ordered BeSe0.25S0.75 [#31] was studied in r2SCAN meta-GGA, where its net magnetic moment μ equals 0.00 Bohr magnetons per atom.